Relaxed structures from a DFT study of Y on Mo's site beside a vacancy of Se in free-standing monolayer 2H-MoSe2

They can include metastable forms and reference structures, such as a clean host or a free molecule. Learned potentials proposed many of the starting structures, and made any amorphous part.

A slab (Mo35Se71Y, charge +1, net moment 6 μB), relaxed in r2SCAN+rVV10:
107
Lattice="19.822 0 0 -9.911 17.1663 0 0 0 19" pbc="T T F"
Se 3.409 1.824 7.748
Se 16.413 1.824 7.748
Se 0 2.072 7.748
Se -1.681 4.944 7.676
Se 1.681 4.944 7.676
Se 6.644 1.904 7.846
Se 13.177 1.904 7.846
Se 4.989 4.777 7.815
Se 14.833 4.777 7.815
Se -3.338 7.689 7.814
Se 0 7.737 7.784
Se 3.338 7.689 7.814
Se -1.659 10.523 7.848
Se 1.658 10.523 7.848
Se 9.911 1.91 7.863
Se 8.274 4.774 7.86
Se 11.548 4.774 7.86
Se 6.626 7.645 7.863
Se 9.911 7.64 7.88
Se 13.195 7.645 7.863
Se -4.964 10.502 7.87
Se 4.963 10.502 7.87
Se 8.27 10.5 7.9
Se 11.552 10.5 7.9
Se -6.583 13.322 7.894
Se -3.29 13.343 7.875
Se 3.29 13.342 7.875
Se 6.583 13.322 7.894
Se 0 13.356 7.863
Se -8.185 16.154 7.927
Se -4.882 16.163 7.856
Se -1.63 16.204 7.862
Se 1.63 16.204 7.861
Se 4.881 16.163 7.856
Se 8.185 16.154 7.927
Se 9.911 13.376 7.96
Mo 1.804 3.004 9.225
Mo 18.017 3.004 9.225
Mo -3.31 5.758 9.436
Mo 0 5.81 9.39
Mo 3.31 5.758 9.436
Mo 9.911 0.004 9.526
Mo 4.955 2.857 9.467
Mo 8.265 2.866 9.52
Mo 11.557 2.866 9.52
Mo 14.867 2.857 9.466
Mo 6.61 5.724 9.505
Mo 9.911 5.728 9.529
Mo 13.212 5.724 9.505
Mo -4.96 8.591 9.514
Mo -1.659 8.6 9.48
Mo 1.659 8.599 9.48
Mo 4.96 8.591 9.514
Mo 8.26 8.583 9.543
Mo 11.561 8.583 9.543
Mo -3.3 11.438 9.53
Mo 0 11.448 9.517
Mo 3.299 11.438 9.53
Mo -4.925 14.285 9.549
Mo -1.64 14.302 9.531
Mo 1.64 14.302 9.531
Mo 4.924 14.285 9.548
Mo -6.491 17.113 9.518
Mo 6.491 17.113 9.518
Mo -3.269 17.164 9.517
Mo 3.269 17.164 9.517
Mo -6.595 11.425 9.555
Mo 6.595 11.425 9.555
Mo 9.911 11.439 9.577
Mo -8.172 14.242 9.601
Mo 8.172 14.242 9.6
Y 0 0.181 9.764
Se -1.618 4.756 11.028
Se 1.617 4.756 11.027
Se 3.193 1.919 11.069
Se 16.628 1.919 11.068
Se 4.926 4.766 11.122
Se 14.895 4.766 11.122
Se -3.296 7.618 11.141
Se 0 7.638 11.119
Se 3.296 7.618 11.141
Se 6.587 1.924 11.16
Se 9.911 1.916 11.184
Se 13.234 1.924 11.16
Se 8.252 4.773 11.178
Se 11.57 4.773 11.178
Se 6.597 7.617 11.18
Se 9.911 7.623 11.199
Se 13.224 7.617 11.18
Se -4.936 10.467 11.198
Se -1.645 10.476 11.172
Se 1.645 10.476 11.172
Se 4.936 10.467 11.198
Se 8.252 10.474 11.22
Se 11.57 10.474 11.22
Se -6.537 13.295 11.242
Se -3.273 13.335 11.2
Se 0 13.342 11.19
Se 3.273 13.335 11.2
Se 6.536 13.295 11.242
Se 9.911 13.357 11.23
Se -4.874 16.204 11.2
Se -1.635 16.215 11.189
Se 1.635 16.215 11.189
Se 4.873 16.203 11.2
Se -8.048 16.124 11.324
Se 8.048 16.124 11.324

A slab (Mo35Se71Y, charge +1, net moment 2 μB), relaxed in HSE06:
107
Lattice="19.6876 0 0 -9.8438 17.05 0 0 0 19" pbc="T T F"
Se -1.679 4.929 7.63
Se -0.006 2.043 7.716
Se 1.69 4.873 7.669
Se 16.401 1.815 7.792
Se 3.301 1.854 7.832
Se 4.944 4.739 7.848
Se 14.752 4.728 7.832
Se -3.313 7.636 7.826
Se 3.311 7.623 7.829
Se 0.006 7.677 7.786
Se -1.651 10.464 7.845
Se 1.645 10.459 7.845
Se 6.569 1.902 7.881
Se 9.847 1.906 7.883
Se 13.13 1.901 7.863
Se 8.214 4.737 7.887
Se 11.483 4.737 7.884
Se 6.581 7.58 7.881
Se 9.847 7.576 7.902
Se 13.111 7.582 7.878
Se -4.935 10.433 7.885
Se 4.928 10.42 7.882
Se 8.215 10.416 7.922
Se 11.475 10.419 7.924
Se -6.557 13.248 7.926
Se 6.543 13.224 7.916
Se -3.283 13.27 7.891
Se -0.006 13.28 7.868
Se 3.268 13.254 7.884
Se 4.848 16.047 7.855
Se -4.883 16.081 7.891
Se -1.634 16.112 7.88
Se 1.621 16.108 7.875
Se 9.847 13.275 7.994
Se 8.139 16.043 8.005
Se -8.175 16.078 8
Mo -1.619 3.1 9.21
Mo 1.631 3.052 9.301
Mo -3.261 5.704 9.441
Mo 0.006 5.729 9.371
Mo 6.581 0.005 9.537
Mo 9.843 0.014 9.533
Mo 13.114 0.001 9.52
Mo 8.205 2.846 9.538
Mo 11.502 2.84 9.53
Mo 14.823 2.837 9.468
Mo 4.896 2.854 9.5
Mo 3.272 5.711 9.456
Mo 6.559 5.683 9.525
Mo 9.85 5.679 9.544
Mo 13.147 5.678 9.518
Mo 4.923 8.522 9.52
Mo 14.762 8.528 9.52
Mo -1.645 8.554 9.468
Mo 1.648 8.552 9.471
Mo -3.277 11.369 9.529
Mo -0.003 11.379 9.508
Mo 3.272 11.361 9.527
Mo -1.634 14.216 9.534
Mo 1.628 14.211 9.529
Mo 6.431 16.963 9.526
Mo 8.204 8.513 9.556
Mo 11.491 8.511 9.556
Mo -6.551 11.349 9.568
Mo 6.544 11.336 9.564
Mo 9.844 11.347 9.596
Mo -8.135 14.147 9.638
Mo 8.118 14.117 9.633
Mo -4.904 14.202 9.567
Mo 4.889 14.19 9.556
Mo -6.472 17.022 9.562
Y -0.014 0.227 9.897
Se 16.695 1.908 11.019
Se -1.571 4.755 11.047
Se 3.114 1.945 11.082
Se 4.88 4.745 11.144
Se 14.831 4.72 11.123
Se 1.576 4.765 11.078
Se -3.257 7.568 11.128
Se 0.001 7.576 11.084
Se 3.258 7.573 11.137
Se 6.531 1.918 11.174
Se 9.854 1.905 11.187
Se 13.191 1.913 11.153
Se 8.196 4.737 11.188
Se 11.509 4.732 11.181
Se 6.546 7.562 11.188
Se 9.848 7.56 11.205
Se 13.149 7.557 11.186
Se -4.894 10.396 11.194
Se -1.63 10.41 11.158
Se 1.625 10.409 11.159
Se 4.889 10.387 11.193
Se 8.188 10.388 11.225
Se 11.499 10.388 11.226
Se 3.242 13.242 11.192
Se -3.251 13.251 11.196
Se -0.002 13.257 11.179
Se -4.848 16.105 11.219
Se -1.625 16.111 11.189
Se 1.629 16.112 11.179
Se 4.828 16.09 11.211
Se -6.491 13.201 11.253
Se 6.475 13.181 11.25
Se 9.842 13.238 11.258
Se -7.985 16.006 11.37
Se 7.95 15.972 11.355

A slab (Mo35Se71Y, charge +1, net moment 4 μB), relaxed in HSE06:
107
Lattice="19.6876 0 0 -9.8438 17.05 0 0 0 19" pbc="T T F"
Se 0 2.078 7.747
Se -1.696 4.859 7.693
Se 1.697 4.859 7.695
Se 3.299 1.866 7.828
Se 16.389 1.865 7.826
Se 14.747 4.742 7.849
Se -3.308 7.616 7.834
Se 0 7.635 7.809
Se 3.309 7.616 7.836
Se -1.643 10.443 7.844
Se 1.644 10.442 7.845
Se 6.569 1.905 7.873
Se 9.843 1.907 7.879
Se 13.118 1.905 7.871
Se 4.941 4.742 7.851
Se 8.21 4.741 7.882
Se 11.477 4.741 7.881
Se 6.577 7.582 7.875
Se 9.844 7.579 7.891
Se 13.11 7.582 7.874
Se -4.924 10.419 7.872
Se 4.924 10.419 7.873
Se 8.211 10.419 7.901
Se 11.477 10.419 7.9
Se -6.53 13.225 7.887
Se 6.53 13.224 7.887
Se -3.268 13.257 7.874
Se 0 13.27 7.862
Se 3.267 13.256 7.874
Se -8.104 16.037 7.911
Se 8.102 16.036 7.91
Se -4.856 16.074 7.863
Se -1.624 16.108 7.87
Se 1.623 16.107 7.869
Se 4.855 16.074 7.862
Se 9.844 13.278 7.952
Mo -1.647 3.057 9.331
Mo 1.646 3.057 9.332
Mo 0 5.689 9.405
Mo 6.588 0.002 9.524
Mo 9.843 0.01 9.527
Mo 13.099 0.002 9.522
Mo 8.201 2.847 9.532
Mo 11.487 2.847 9.531
Mo 4.9 2.853 9.5
Mo 14.787 2.853 9.498
Mo -3.274 5.709 9.471
Mo 3.275 5.71 9.473
Mo 6.558 5.687 9.523
Mo 9.844 5.686 9.538
Mo 13.13 5.688 9.522
Mo -1.647 8.54 9.479
Mo 1.647 8.539 9.48
Mo 4.925 8.525 9.518
Mo 8.202 8.521 9.544
Mo 11.486 8.521 9.543
Mo 14.763 8.525 9.516
Mo -6.545 11.344 9.545
Mo 6.546 11.344 9.546
Mo -3.271 11.361 9.519
Mo 0 11.369 9.505
Mo 3.271 11.36 9.52
Mo -4.893 14.194 9.54
Mo -1.63 14.21 9.523
Mo 1.629 14.21 9.522
Mo 4.893 14.194 9.539
Mo -6.453 17.008 9.526
Mo 6.452 17.007 9.525
Mo 9.844 11.356 9.565
Mo -8.111 14.136 9.584
Mo 8.111 14.136 9.583
Y 0 0.133 9.722
Se 3.136 1.92 11.073
Se 16.551 1.919 11.072
Se 4.892 4.743 11.148
Se 14.796 4.743 11.146
Se -1.599 4.764 11.107
Se 1.598 4.763 11.108
Se -3.267 7.581 11.144
Se 0 7.564 11.098
Se 3.267 7.581 11.145
Se 6.535 1.91 11.168
Se 9.844 1.903 11.183
Se 13.153 1.91 11.166
Se 8.195 4.74 11.183
Se 11.494 4.74 11.182
Se 6.552 7.572 11.183
Se 9.844 7.572 11.194
Se 13.137 7.571 11.182
Se -4.897 10.399 11.182
Se -1.629 10.407 11.157
Se 1.629 10.408 11.157
Se 4.897 10.399 11.183
Se 8.194 10.404 11.204
Se 11.494 10.404 11.204
Se -6.49 13.201 11.223
Se -3.251 13.246 11.181
Se 3.251 13.246 11.181
Se 6.49 13.201 11.223
Se 0 13.252 11.171
Se 9.844 13.262 11.206
Se -4.844 16.095 11.196
Se -1.624 16.105 11.179
Se 1.624 16.105 11.179
Se 4.843 16.095 11.195
Se -7.988 16.001 11.307
Se 7.987 16.002 11.306

A slab (Mo35Se71Y, charge +1), relaxed in HSE06:
107
Lattice="19.6876 0 0 -9.8438 17.05 0 0 0 19" pbc="T T F"
Se -1.682 4.931 7.624
Se -0.008 2.038 7.724
Se 1.69 4.865 7.672
Se 16.403 1.808 7.795
Se 3.304 1.858 7.828
Se 4.948 4.736 7.848
Se 14.753 4.727 7.831
Se -3.313 7.638 7.824
Se 3.312 7.621 7.824
Se 0.006 7.675 7.783
Se -1.652 10.465 7.843
Se 1.644 10.458 7.842
Se 6.572 1.9 7.88
Se 9.849 1.905 7.883
Se 13.134 1.9 7.865
Se 8.217 4.736 7.885
Se 11.486 4.735 7.883
Se 6.584 7.579 7.878
Se 9.849 7.575 7.9
Se 13.112 7.582 7.878
Se -4.936 10.436 7.885
Se 4.928 10.418 7.877
Se 8.218 10.416 7.92
Se 11.477 10.42 7.923
Se 6.546 13.227 7.918
Se -6.561 13.251 7.932
Se -3.286 13.272 7.89
Se -0.008 13.28 7.866
Se 3.267 13.253 7.881
Se 4.845 16.044 7.852
Se -4.891 16.085 7.899
Se -1.635 16.112 7.879
Se 1.621 16.108 7.874
Se 9.844 13.276 7.994
Se 8.137 16.045 8.01
Se -8.194 16.087 8.019
Mo -1.616 3.106 9.207
Mo 1.642 3.037 9.304
Mo -3.261 5.706 9.439
Mo 0.006 5.727 9.37
Mo 6.583 0.007 9.538
Mo 9.843 0.012 9.532
Mo 4.899 2.849 9.502
Mo 8.206 2.846 9.538
Mo 11.504 2.839 9.53
Mo 14.829 2.837 9.468
Mo 3.274 5.71 9.453
Mo 6.562 5.683 9.522
Mo 9.852 5.678 9.543
Mo 13.148 5.676 9.517
Mo -4.925 8.53 9.519
Mo 4.925 8.52 9.515
Mo -1.644 8.554 9.466
Mo 1.649 8.551 9.467
Mo -3.277 11.371 9.529
Mo -0.002 11.378 9.506
Mo 3.272 11.359 9.523
Mo -1.635 14.216 9.533
Mo 1.627 14.209 9.527
Mo 3.272 17.048 9.52
Mo 6.426 16.955 9.526
Mo 8.205 8.512 9.553
Mo 11.491 8.511 9.555
Mo -6.553 11.349 9.569
Mo 6.543 11.334 9.56
Mo 9.847 11.348 9.596
Mo 8.122 14.116 9.638
Mo -8.141 14.157 9.64
Mo -4.904 14.202 9.568
Mo 4.886 14.188 9.554
Mo -6.486 17.031 9.568
Y -0.034 0.243 9.924
Se 16.707 1.898 11.016
Se -1.573 4.758 11.046
Se 3.121 1.952 11.093
Se 4.883 4.746 11.141
Se 14.835 4.72 11.123
Se 1.579 4.764 11.072
Se -3.256 7.569 11.126
Se 0.003 7.575 11.081
Se 3.26 7.572 11.134
Se 6.536 1.916 11.176
Se 9.856 1.904 11.186
Se 13.195 1.911 11.152
Se 8.198 4.737 11.187
Se 11.511 4.732 11.181
Se 6.547 7.562 11.185
Se 9.848 7.559 11.204
Se 13.15 7.557 11.185
Se -4.894 10.397 11.194
Se -1.629 10.41 11.156
Se 1.626 10.407 11.155
Se 4.889 10.385 11.189
Se 8.188 10.387 11.221
Se 11.5 10.387 11.227
Se 3.241 13.238 11.19
Se 6.472 13.176 11.247
Se -3.252 13.251 11.197
Se -0.003 13.256 11.177
Se -4.851 16.109 11.216
Se -1.625 16.11 11.189
Se 1.629 16.11 11.178
Se 4.824 16.084 11.214
Se -6.494 13.204 11.253
Se 9.841 13.234 11.262
Se -7.993 16.012 11.376
Se 7.939 15.961 11.361

A slab (Mo35Se71Y, net moment 3 μB), relaxed in HSE06:
107
Lattice="19.6876 0 0 -9.8438 17.05 0 0 0 19" pbc="T T F"
Se -0.001 2.046 7.662
Se -1.684 4.858 7.696
Se 1.683 4.859 7.696
Se 3.278 1.866 7.841
Se 16.409 1.867 7.84
Se -3.306 7.614 7.848
Se 3.306 7.615 7.848
Se 0 7.662 7.802
Se 6.561 1.901 7.894
Se 9.844 1.906 7.907
Se 13.126 1.901 7.893
Se 4.936 4.734 7.867
Se 8.207 4.736 7.908
Se 11.48 4.736 7.908
Se 14.751 4.734 7.867
Se 6.575 7.577 7.899
Se 9.844 7.574 7.919
Se 13.112 7.578 7.899
Se -4.926 10.42 7.896
Se 4.926 10.42 7.896
Se 8.211 10.416 7.929
Se 11.477 10.416 7.929
Se -1.647 10.454 7.86
Se 1.646 10.454 7.86
Se -6.538 13.231 7.918
Se 6.538 13.23 7.918
Se -3.272 13.262 7.896
Se 0 13.277 7.882
Se 3.272 13.263 7.896
Se -4.868 16.076 7.887
Se -1.627 16.11 7.893
Se 1.627 16.11 7.893
Se 4.869 16.076 7.886
Se 9.844 13.277 7.983
Se -8.135 16.048 7.954
Se 8.135 16.047 7.954
Mo -1.568 3.03 9.302
Mo 1.567 3.031 9.303
Mo 0 5.719 9.39
Mo 6.582 0.001 9.545
Mo 13.105 0.001 9.545
Mo 4.884 2.847 9.51
Mo 14.804 2.847 9.509
Mo -3.265 5.702 9.476
Mo 3.265 5.703 9.476
Mo 6.551 5.681 9.543
Mo 13.137 5.681 9.543
Mo -4.919 8.522 9.536
Mo -1.644 8.547 9.486
Mo 1.644 8.547 9.486
Mo 4.919 8.522 9.536
Mo -3.272 11.365 9.539
Mo 0 11.375 9.521
Mo 3.272 11.365 9.539
Mo -1.631 14.212 9.544
Mo 1.631 14.212 9.544
Mo -6.471 17.011 9.545
Mo 6.471 17.012 9.544
Mo 9.844 0.007 9.551
Mo 8.193 2.843 9.556
Mo 11.494 2.843 9.556
Mo 9.844 5.679 9.564
Mo 8.2 8.516 9.568
Mo 11.488 8.516 9.569
Mo -6.546 11.343 9.57
Mo 6.545 11.343 9.57
Mo 9.844 11.352 9.594
Mo -8.12 14.143 9.614
Mo 8.12 14.143 9.614
Mo -4.896 14.196 9.564
Mo 4.896 14.196 9.563
Y 0 0.219 9.79
Se 3.071 1.935 11.068
Se 16.617 1.935 11.068
Se -1.559 4.741 11.086
Se 1.559 4.742 11.086
Se 0 7.567 11.1
Se 6.515 1.908 11.186
Se 9.844 1.901 11.204
Se 13.172 1.908 11.186
Se 4.871 4.733 11.161
Se 8.187 4.734 11.205
Se 11.5 4.734 11.205
Se 14.817 4.733 11.16
Se -3.253 7.567 11.153
Se 3.252 7.568 11.152
Se 6.542 7.565 11.202
Se 9.844 7.566 11.218
Se 13.145 7.565 11.202
Se -4.893 10.395 11.202
Se -1.628 10.408 11.17
Se 1.628 10.408 11.17
Se 4.893 10.395 11.202
Se 8.191 10.4 11.229
Se 11.496 10.4 11.229
Se -6.492 13.204 11.247
Se -3.252 13.249 11.203
Se 3.252 13.249 11.202
Se 6.491 13.204 11.246
Se 0 13.254 11.19
Se 9.844 13.258 11.236
Se -4.858 16.101 11.215
Se -1.629 16.106 11.2
Se 1.629 16.106 11.2
Se 4.858 16.102 11.214
Se -8 16.006 11.338
Se 8 16.006 11.337

A slab (Mo35Se71Y, net moment 5 μB), relaxed in HSE06:
107
Lattice="19.6876 0 0 -9.8438 17.05 0 0 0 19" pbc="T T F"
Se 0 2.067 7.743
Se -1.682 4.899 7.678
Se 1.682 4.9 7.678
Se 3.357 1.826 7.779
Se 16.331 1.826 7.779
Se 4.947 4.746 7.835
Se 14.741 4.745 7.835
Se -3.308 7.633 7.831
Se 3.308 7.633 7.831
Se 0 7.652 7.811
Se 6.59 1.89 7.858
Se 9.844 1.897 7.873
Se 13.097 1.891 7.858
Se 8.214 4.74 7.873
Se 11.474 4.74 7.873
Se 6.578 7.59 7.876
Se 9.844 7.585 7.894
Se 13.11 7.59 7.876
Se -4.925 10.426 7.885
Se -1.643 10.447 7.857
Se 1.643 10.447 7.858
Se 4.925 10.426 7.885
Se 8.211 10.427 7.914
Se 11.476 10.427 7.914
Se -6.533 13.228 7.904
Se 6.533 13.228 7.904
Se -3.266 13.252 7.885
Se 0 13.265 7.873
Se 3.266 13.252 7.885
Se -8.117 16.038 7.932
Se 8.117 16.038 7.931
Se -4.853 16.059 7.868
Se -1.621 16.095 7.871
Se 1.62 16.095 7.87
Se 4.853 16.059 7.868
Se 9.844 13.286 7.975
Mo -1.744 3.019 9.261
Mo 1.744 3.018 9.26
Mo -3.281 5.721 9.448
Mo 0 5.717 9.4
Mo 3.281 5.722 9.448
Mo 9.844 0.003 9.527
Mo 4.919 2.838 9.474
Mo 8.206 2.843 9.523
Mo 11.482 2.844 9.522
Mo 14.769 2.838 9.474
Mo 6.563 5.685 9.511
Mo 9.844 5.684 9.533
Mo 13.124 5.685 9.511
Mo -4.924 8.528 9.521
Mo -1.647 8.545 9.486
Mo 1.646 8.544 9.486
Mo 4.924 8.528 9.521
Mo 8.202 8.522 9.548
Mo 11.485 8.522 9.548
Mo -3.27 11.361 9.533
Mo 0 11.37 9.52
Mo 3.27 11.361 9.533
Mo -1.628 14.206 9.532
Mo 1.628 14.206 9.532
Mo -6.444 17.004 9.528
Mo -3.248 17.045 9.521
Mo 3.247 17.045 9.521
Mo 6.444 17.005 9.528
Mo -6.546 11.347 9.56
Mo 6.546 11.347 9.56
Mo 9.844 11.359 9.581
Mo -8.109 14.143 9.603
Mo 8.109 14.143 9.603
Mo -4.887 14.188 9.551
Mo 4.888 14.188 9.551
Y 0 0.171 9.75
Se 3.168 1.915 11.066
Se 16.519 1.915 11.067
Se -1.612 4.728 11.058
Se 1.611 4.728 11.057
Se 4.888 4.735 11.121
Se 14.799 4.735 11.121
Se -3.267 7.569 11.142
Se 0 7.563 11.104
Se 3.266 7.569 11.143
Se 6.541 1.909 11.157
Se 9.844 1.901 11.176
Se 13.147 1.909 11.156
Se 8.194 4.736 11.174
Se 11.494 4.736 11.174
Se 6.55 7.563 11.179
Se 9.844 7.566 11.194
Se 13.137 7.563 11.179
Se -4.896 10.395 11.192
Se -1.629 10.404 11.17
Se 1.629 10.404 11.17
Se 4.896 10.395 11.193
Se 8.193 10.401 11.215
Se 11.494 10.401 11.215
Se -6.487 13.204 11.238
Se -3.247 13.245 11.194
Se 3.247 13.245 11.194
Se 6.486 13.204 11.238
Se 0 13.252 11.183
Se 9.844 13.268 11.221
Se -4.838 16.093 11.198
Se -1.623 16.105 11.182
Se 1.622 16.105 11.182
Se 4.838 16.093 11.198
Se -7.986 16.014 11.321
Se 7.986 16.014 11.322

A slab (Mo35Se71Y, net moment 1 μB), relaxed in HSE06:
107
Lattice="19.6876 0 0 -9.8438 17.05 0 0 0 19" pbc="T T F"
Se -0.002 2.06 7.674
Se -1.68 4.881 7.69
Se 1.681 4.872 7.697
Se 16.382 1.845 7.822
Se 3.309 1.855 7.822
Se -3.306 7.625 7.849
Se 3.306 7.622 7.848
Se 0.001 7.657 7.817
Se 6.575 1.896 7.886
Se 9.845 1.902 7.901
Se 13.116 1.895 7.886
Se 4.941 4.739 7.862
Se 8.211 4.737 7.9
Se 11.48 4.737 7.9
Se 14.75 4.739 7.86
Se 6.577 7.583 7.896
Se 9.845 7.579 7.915
Se 13.113 7.583 7.897
Se -4.925 10.424 7.9
Se 1.644 10.45 7.868
Se 4.924 10.421 7.898
Se 8.212 10.421 7.929
Se 11.478 10.422 7.929
Se -1.646 10.451 7.869
Se -6.537 13.232 7.921
Se 6.534 13.228 7.919
Se -3.27 13.258 7.901
Se -0.001 13.271 7.888
Se 3.267 13.256 7.9
Se 8.118 16.042 7.947
Se -4.862 16.071 7.891
Se -1.624 16.103 7.892
Se 1.622 16.102 7.892
Se 4.856 16.065 7.883
Se 9.843 13.283 7.984
Se -8.133 16.051 7.955
Mo -1.63 3.033 9.288
Mo 1.637 3.02 9.296
Mo 0.001 5.715 9.404
Mo 6.591 0.001 9.543
Mo 9.843 0.005 9.549
Mo 4.899 2.843 9.502
Mo 8.2 2.844 9.549
Mo 11.491 2.843 9.548
Mo 14.793 2.844 9.499
Mo -3.271 5.711 9.471
Mo 3.273 5.71 9.472
Mo 6.558 5.683 9.536
Mo 13.134 5.682 9.536
Mo -4.92 8.526 9.537
Mo -1.645 8.546 9.496
Mo 1.646 8.544 9.496
Mo 4.921 8.524 9.536
Mo -3.272 11.364 9.546
Mo -0.001 11.372 9.53
Mo 3.271 11.361 9.545
Mo -1.631 14.21 9.549
Mo 1.629 14.209 9.548
Mo -6.467 17.015 9.544
Mo 3.255 17.047 9.542
Mo 6.454 17.002 9.54
Mo 9.846 5.681 9.557
Mo 8.202 8.519 9.566
Mo 11.487 8.519 9.566
Mo -6.546 11.347 9.574
Mo 6.545 11.343 9.572
Mo 9.845 11.357 9.594
Mo 8.116 14.142 9.614
Mo -8.119 14.151 9.614
Mo -4.892 14.193 9.567
Mo 4.89 14.191 9.565
Y -0.013 0.228 9.764
Se 3.116 1.931 11.077
Se 16.581 1.922 11.067
Se -1.579 4.737 11.083
Se 1.582 4.737 11.081
Se 0.001 7.565 11.111
Se 6.528 1.91 11.182
Se 9.845 1.902 11.2
Se 13.165 1.909 11.179
Se 4.881 4.735 11.151
Se 8.192 4.736 11.198
Se 11.5 4.735 11.198
Se 14.812 4.733 11.151
Se -3.259 7.568 11.156
Se 3.26 7.567 11.157
Se 6.547 7.564 11.199
Se 9.845 7.566 11.214
Se 13.143 7.564 11.199
Se -4.896 10.396 11.207
Se -1.629 10.406 11.18
Se 1.628 10.405 11.179
Se 4.895 10.393 11.205
Se 8.194 10.401 11.229
Se 11.495 10.401 11.23
Se -6.493 13.208 11.249
Se -3.252 13.248 11.209
Se 3.25 13.245 11.207
Se 6.49 13.202 11.247
Se -0.001 13.253 11.197
Se 9.843 13.264 11.236
Se -4.852 16.102 11.212
Se -1.626 16.106 11.202
Se 1.626 16.106 11.201
Se 4.847 16.096 11.215
Se -8.006 16.023 11.326
Se 7.994 16.01 11.326

A slab (Mo35Se71Y, charge -1, net moment 2 μB), relaxed in r2SCAN+rVV10:
107
Lattice="19.822 0 0 -9.911 17.1663 0 0 0 19" pbc="T T F"
Se 0 2.091 7.658
Se -1.693 4.904 7.722
Se 1.693 4.906 7.722
Se 0 7.723 7.831
Se 3.283 1.878 7.862
Se 6.601 1.913 7.918
Se 9.91 1.917 7.936
Se 13.22 1.913 7.918
Se 16.537 1.879 7.863
Se 4.963 4.764 7.895
Se 8.26 4.767 7.937
Se 11.561 4.767 7.937
Se 14.858 4.765 7.895
Se 6.616 7.629 7.929
Se 9.91 7.623 7.946
Se 13.205 7.629 7.929
Se -3.328 7.672 7.877
Se 3.328 7.673 7.877
Se -4.958 10.495 7.921
Se -1.658 10.529 7.89
Se 1.658 10.529 7.891
Se 4.958 10.495 7.921
Se -3.296 13.352 7.921
Se 0 13.369 7.912
Se 3.296 13.352 7.922
Se -8.184 16.152 7.937
Se -4.899 16.183 7.906
Se -1.638 16.218 7.921
Se 1.638 16.218 7.922
Se 4.9 16.185 7.909
Se 8.185 16.154 7.939
Se 8.263 10.484 7.955
Se 11.558 10.484 7.955
Se -6.599 13.325 7.953
Se 6.599 13.325 7.954
Se 9.911 13.345 7.974
Mo -1.569 3.062 9.335
Mo 1.566 3.063 9.332
Mo 0 5.771 9.425
Mo 4.908 2.859 9.539
Mo 14.912 2.86 9.54
Mo -3.286 5.747 9.51
Mo 3.285 5.748 9.51
Mo -1.655 8.61 9.523
Mo 1.655 8.61 9.524
Mo 6.624 0.002 9.575
Mo 9.911 0.005 9.586
Mo 13.197 0.003 9.576
Mo 8.245 2.86 9.589
Mo 11.575 2.86 9.59
Mo 6.591 5.717 9.577
Mo 9.91 5.716 9.598
Mo 13.23 5.718 9.577
Mo -4.951 8.586 9.571
Mo 4.95 8.586 9.572
Mo 8.256 8.571 9.602
Mo 11.565 8.571 9.602
Mo -6.586 11.419 9.601
Mo -3.297 11.445 9.574
Mo 3.296 11.446 9.574
Mo 6.587 11.419 9.602
Mo 9.91 11.433 9.62
Mo 0 11.456 9.558
Mo 11.583 14.248 9.63
Mo -4.927 14.296 9.591
Mo -1.645 14.308 9.579
Mo 1.645 14.308 9.579
Mo 4.927 14.296 9.592
Mo 8.239 14.251 9.63
Mo -6.537 17.109 9.557
Mo 6.539 17.11 9.559
Y 0.004 0.205 9.729
Se 3.069 1.94 11.088
Se 16.747 1.941 11.09
Se -1.569 4.781 11.128
Se 1.568 4.781 11.127
Se 0 7.628 11.144
Se 6.55 1.919 11.224
Se 9.91 1.913 11.244
Se 13.27 1.919 11.225
Se 4.898 4.758 11.197
Se 8.24 4.764 11.244
Se 11.581 4.765 11.244
Se 14.923 4.759 11.198
Se -3.276 7.623 11.195
Se 3.276 7.623 11.195
Se 6.585 7.616 11.241
Se 13.236 7.617 11.241
Se -4.929 10.473 11.245
Se -1.641 10.484 11.213
Se 1.64 10.484 11.213
Se 4.929 10.473 11.246
Se -3.283 13.343 11.243
Se 0 13.348 11.233
Se 3.282 13.343 11.244
Se -4.906 16.213 11.242
Se -1.646 16.217 11.239
Se 1.645 16.217 11.24
Se 4.905 16.214 11.243
Se 9.911 7.617 11.259
Se 8.247 10.473 11.264
Se 11.574 10.474 11.263
Se -6.566 13.312 11.261
Se 6.566 13.312 11.261
Se 9.911 13.337 11.283
Se -8.091 16.139 11.342
Se 8.093 16.141 11.34
